compound & symmetry & case & functional & remark & result & experiment \\
\hline
Sn$_{2}$MgLa$_{2}$ & P4/mbm, tetragonal & - & r2SCAN meta-GGA & - & total magnetic moment per atom 0.00 μ_B/atom & - \\
Pa$_{2}$O$_{2}$N & P$\bar{3}$m1, trigonal & - & anisotropic Eliashberg theory in PBEsol & - & T$_{c}$ obtained by solving the anisotropic Eliashberg equations 0.0 K & - \\
BiKCs$_{2}$O$_{4}$ & Pmmn, orthorhombic & - & a learned potential, harmonic, on a structure that the potential relaxed and DFT didn't & - & minimum optical mode frequency at Γ from a machine-learning force field (MLFF, imaginary modes negative) 29 1/cm; highest zone-centre mode wavenumber from an ML force field neglecting LO/TO splitting 656 1/cm; lowest cell-doubling zone-boundary phonon frequency (MLIP, imaginary modes shown as negative) -14 1/cm; wavenumber of the largest imaginary mode from a machine-learned force field (written as negative, 0 if absent) -14 1/cm; MLIP maximum phonon frequency 666 1/cm & - \\
K2NaAlF6 & Fm-3m & - & HSE06, on the structure from r2SCAN, of the electrons alone, at long wavelengths & - & refractive index n (HSE06) 1.383; HSE06-calculated refractive-index anisotropy Δn 0.000 & refractive index = 1.376 (elpasolite, at 589 nm) \\
GaInMgTe$_{4}$ & I$\bar{4}$, tetragonal & - & r2SCAN+rVV10 & - & total magnetic moment per atom 0.00 μ_B/atom & - \\
K3NbS4 & I-43m & - & HSE06 hybrid DFT & - & computed smallest valence-to-conduction band separation at the same k-point 3.10 eV & - \\
Pb$_{2}$OsH$_{6}$ & Fm$\bar{3}$m, cubic & - & r2SCAN+rVV10 & - & ΔH$_{f}$ 0.11 eV/atom & - \\
K2Cd2Si2O7 & P-31m & - & r2SCAN meta-GGA & - & total magnetic moment per atom 0.00 μ_B/atom & - \\
Cu8P4H & P4mm & no spin & r2SCAN meta-GGA & - & mean atomic volume 12.9 Å³ per atom & - \\
SnNa$_{2}$Se$_{3}$ & Aea2, orthorhombic & - & Pollmann-Büttner model on r2SCAN, with the ions' screening & - & phonon-screened direct-exciton binding energy E$_{b}$ 0.0645 eV; direct exciton radius a$_{X}$ (lattice polarisation included) 13.2 Å & - \\
NiLi$_{2}$F$_{6}$ & P312, trigonal & - & r2SCAN+U & - & elastic shear modulus 25 GPa; E-modulus 63 GPa & - \\
MgWO4 & P2/c & - & r2SCAN+rVV10 & - & ρ$_{calc}$ 6.25 g/cm3; E$_{hull}$ (compound itself excluded from the hull) 65 meV per atom; cohesive energy E$_{c}$ 6.23 eV/atom & density = 6.89 g/cm³ \\
TaScHo$_{2}$O$_{7}$ & Imma, orthorhombic & - & r2SCAN meta-GGA & - & high-frequency dielectric constant ε$_{∞}$ 4.43; lowest zone-centre optical mode frequency -36 1/cm; highest optical phonon frequency for q → 0 including the nonanalytic term 909 1/cm & - \\
1T-Sc$_{2}$CCl$_{2}$ & - & - & G0W0@r2SCAN & - & G0W0-corrected r2SCAN minimum direct band gap 2.24 eV; difference between the direct and fundamental band gaps (G0W0 from r2SCAN) 0.28 eV & - \\
SnTlF$_{3}$ & R3m, rhombohedral & - & G0W0 with spin-orbit coupling & - & computed band gap 4.47 eV & - \\
CuBe2BS4 & I-4 & - & r2SCAN meta-GGA & - & ΔH$_{f}$ -0.80 eV/atom & - \\
HfAu4 & I4/m & - & r2SCAN meta-GGA & - & mean atomic volume 17.8 Å³ per atom & - \\
NbBaKO$_{4}$ & Pnma, orthorhombic & - & DD-r2SCANH with spin-orbit coupling & - & DD-r²SCANH E$_{g}$(min. direct) − E$_{g}$(fundamental) 0.00 eV & - \\
LaNiAsN & P4/nmm & - & r2SCAN meta-GGA & - & ρ(300 K) for 8 nm × 8 nm wire from r2SCAN 56.3 μΩ·cm & - \\
RhInF$_{6}$ & R$\bar{3}$, rhombohedral & - & HSE06 hybrid DFT & - & computed band gap 4.10 eV & - \\
Li5NpO6 & C2/m & - & r2SCAN meta-GGA & - & ρ$_{calc}$ 5.38 g/cm3; E$_{hull}$ (compound itself excluded from the hull) -12 meV per atom; cohesive energy E$_{c}$ 4.90 eV/atom & - \\
Sr$_{4}$SiAs$_{4}$ & I$\bar{4}$2m, tetragonal & - & r2SCAN+rVV10 with independent particles and r2SCAN+rVV10's gap, where absorption reaches 1 per μm & by direct transitions alone, 0.21 eV above the indirect gap & photon energy at which the absorption coefficient reaches 1 μm⁻¹ 1.22 eV & - \\
NbAgO$_{3}$ & Pm$\bar{3}$m, cubic & - & HSE06 hybrid DFT & - & total magnetic moment per atom 0.00 μ_B/atom & - \\
NaH & F-43m & - & r2SCAN+rVV10 & - & ρ$_{calc}$ 1.15 g/cm3; E$_{hull}$ (compound itself excluded from the hull) 77 meV per atom; cohesive energy E$_{c}$ 1.96 eV/atom & NaH (Fm-3m): cohesive energy = 91.7 kcal/mol (atomization energy per formula unit); NaH (rock-salt, Fm-3m): density = 1.4 g/cm³ \\